1. monoclinic Al1 Ga2 P3 (#8), V_Ga^× center (site 4 of 4), 36-atom cell: r2SCAN (remark: doubtful: the moment doesn't fit the electron count, so bands are partly filled on this k-mesh) net spin moment of the cell 2.773 μB, largest spin moment on one atom 0.374 μB
2. Cu2HgSnTe4 (I-42m), Cr substituting for Hg, 1 in 4: r2SCAN+rVV10 net spin moment of the cell 4.07 μB, largest spin moment on one atom 3.894 μB
3. HfVMn4 (F-43m), Ta substituting for Hf, 1 in 4: TM (remark: doubtful) net spin moment of the cell 10.67 μB, largest spin moment on one atom 0.803 μB
4. Rb2KRhCl6 (P-3m1), S substituting for Cl, 1 in 18: N12 net spin moment of the cell 1 μB, largest spin moment on one atom 0.419 μB
5. tetragonal tungsten trioxide (#130), Ni_W center, 12.5% Ni: PBEsol net spin moment of the cell 2 μB
6. orthorhombic Ge1 Hf2 O8 Si1 (#35), Er_Hf center (site 1 of 2), 1 in 8: r2SCAN net spin moment of the cell 3.926 μB, largest spin moment on one atom 3.055 μB
7. tetragonal Ac3 I1 O4 (#123), V_I^× center, 32-atom cell: HLE16 (remark: doubtful) net spin moment of the cell 0.939 μB
8. Ga2S2Te (I41md), Se substituting for Ga, 1 in 12: mBEEF net spin moment of the cell 1 μB, largest spin moment on one atom 0.314 μB